Simulation summary

Sc₂Zr₆AsP₃ (space group Amm2) | GGA-PBEsol | electronic DOS in a window of about ±0.4 eV centered on the Fermi energy 0.589 states/eV per atom
Hf₂NiCu₃AlGa (space group P3m1), biaxial ε∥ = +2.25%, (0001) plane | vdW-DF-cx | electronic DOS in a window of about ±0.4 eV centered on the Fermi energy 0.434 states/eV per atom
CrAu3 (space group Pm-3m), spins 120° spiral | DFT-LDA | electronic DOS in a window of about ±0.4 eV centered on the Fermi energy 0.488 states/eV per atom | largest atomic spin magnetic moment 3.555 μ_B | energy relative to the ferromagnetically initialized state 29.03 meV per Cr atom
RuIn₂ (space group P4/mmm) | SCAN+rVV10 | electronic DOS in a window of about ±0.4 eV centered on the Fermi energy 0.446 states/eV per atom
ZrTi2SnS8 (space group C2/m) | r2SCAN meta-GGA | electronic DOS in a window of about ±0.4 eV centered on the Fermi energy 0.124 states/eV per atom
Ta₂TiMo₉ (space group Immm) | r2SCAN+SOC | electronic DOS in a window of about ±0.4 eV centered on the Fermi energy 0.525 states/eV per atom
CoNi₇Si₂Ge₂ (space group Pm), at 15 gigapascals | GGA-PBEsol | electronic DOS in a window of about ±0.4 eV centered on the Fermi energy 0.438 states/eV per atom
VTeS (space group P2/m), antiferromagnetic order between adjacent (001) planes | r2SCAN+D3(BJ) | electronic DOS in a window of about ±0.4 eV centered on the Fermi energy 0.508 states/eV per atom | largest atomic spin magnetic moment 1.440 μ_B | relative energy vs. FM start -0.02 meV per V atom
Co₄CuSe₈ (space group F4̄3m), +1% biaxial strain in (111), no Poisson relaxation | DFT-LDA | electronic DOS in a window of about ±0.4 eV centered on the Fermi energy 0.676 states/eV per atom
PbGe5 (space group P21/m) | r2SCAN meta-GGA | electronic DOS in a window of about ±0.4 eV centered on the Fermi energy 0.079 states/eV per atom
PtPd₂Ga (space group Fmmm) | r2SCAN meta-GGA | electronic DOS in a window of about ±0.4 eV centered on the Fermi energy 0.551 states/eV per atom
TiVO₄ (space group Pmc2₁), +1.5% biaxial strain in (001), no Poisson relaxation | GGA-PBEsol | electronic DOS in a window of about ±0.4 eV centered on the Fermi energy 0.236 states/eV per atom | degree of spin polarisation around EF 70.82 % | largest atomic spin magnetic moment 0.970 μ_B | total energy per atom referenced to zero strain 3.974 meV/atom | ⟨σ∥⟩ (tension positive) 3.161 GPa
Ag₄SiCSe₆ (space group Pm) | OFR2 | electronic DOS in a window of about ±0.4 eV centered on the Fermi energy 0.107 states/eV per atom
VTi₂Si₃C₆ (space group P3m1), at 4 gigapascals | GGA-PBEsol | electronic DOS in a window of about ±0.4 eV centered on the Fermi energy 0.298 states/eV per atom
ordered Pt₂Si₀.₅Ge₀.₅ (space group Pmn2₁) | r2SCAN meta-GGA | electronic DOS in a window of about ±0.4 eV centered on the Fermi energy 0.184 states/eV per atom
BaGd₂Se₃ (space group C2/m) | GGA-PBEsol | electronic DOS in a window of about ±0.4 eV centered on the Fermi energy 1.714 states/eV per atom | largest atomic spin magnetic moment 6.894 μ_B